trigonal Fe₃Co₂Ni₃ (P3m1)
functional: r²SCAN
density of states within about 0.4 eV of the Fermi level: 0.882 states/eV per atom
spin polarisation near the Fermi level: -69.84 %
largest spin moment on one atom: 2.771 μB

orthorhombic MgCuPI (Pmm2), neutral point defect P_Cu, 32-atom supercell
functional: LAK
density of states within about 0.4 eV of the Fermi level: 0.382 states/eV per atom

delafossite PtCoO₂, point defect Cu_Pt, 1 out of 7
functional: HSE03
remark: doubtful: the average over energy may be far from the value at the Fermi level itself, and can even change the other way
density of states within about 0.4 eV of the Fermi level: 0.066 states/eV per atom

Ti6Ga2P (P-62m)
functional: r2SCAN+rVV10
density of states within about 0.4 eV of the Fermi level: 0.856 states/eV per atom

monoclinic BaSb₃ (C2/m), point defect Bi_Sb (3-fold site), 1 out of 24
functional: r²SCAN
density of states within about 0.4 eV of the Fermi level: 0.164 states/eV per atom

tetragonal TiPt₅P (P4/mmm), neutral point defect Vac_Ti, 28-atom supercell
functional: BEEF-vdW
remark: doubtful
density of states within about 0.4 eV of the Fermi level: 0.358 states/eV per atom

tetragonal Sr₂RhAuN (P4/mmm)
functional: HSE
density of states within about 0.4 eV of the Fermi level: 0.332 states/eV per atom
shear modulus (Hill average): 37.48 GPa
Young's modulus (Hill average): 95.77 GPa
elastic constant C11: 109.8 GPa
elastic constant C12: 26.32 GPa
elastic constant C13: 34.84 GPa

Ca2ScPd3As4 (P-4m2), neutral Pd vacancy (8-fold site), 40-atom cell
functional: TM
density of states within about 0.4 eV of the Fermi level: 0.404 states/eV per atom

monoclinic La₆SiP₂Se₃ (C2/m)
functional: GGA-PBEsol
density of states within about 0.4 eV of the Fermi level: 0.356 states/eV per atom

tetragonal Ba₂TaO₄ (I4/mmm), neutral point defect Vac_Ba, 35-atom supercell
functional: GGA-PBEsol
density of states within about 0.4 eV of the Fermi level: 0.263 states/eV per atom

monoclinic Ru₄BeSn₇ (Cm), middle pair
functional: HSE
density of states within about 0.4 eV of the Fermi level: 0.417 states/eV per atom

LaAl (Cmcm)
functional: rev-vdW-DF2
density of states within about 0.4 eV of the Fermi level: 0.752 states/eV per atom

cubic ScPdCuSn (F4̄3m), neutral point defect Hᵢ, 32-atom supercell
functional: GGA-PBEsol
density of states within about 0.4 eV of the Fermi level: 0.327 states/eV per atom

stannite Cu₂FeSnS₄, point defect Mn_Cu, 1 out of 8
functional: GGA-PBEsol
remark: not the ground state; doubtful: the moment doesn't fit the electron count, so bands are partly filled on this k-mesh
density of states within about 0.4 eV of the Fermi level: 0.449 states/eV per atom
spin polarisation near the Fermi level: -46.40 %
net spin moment of the cell: 19.1 μB
largest spin moment on one atom: 4.003 μB

cubic NbPdCu₄ (F4̄3m), neutral point defect Bᵢ, 24-atom supercell
functional: rev-vdW-DF2
density of states within about 0.4 eV of the Fermi level: 0.475 states/eV per atom

Zr6IrSn2 (P-62m), Pb substituting for Sn, 1 in 6
functional: r²SCAN
density of states within about 0.4 eV of the Fermi level: 0.933 states/eV per atom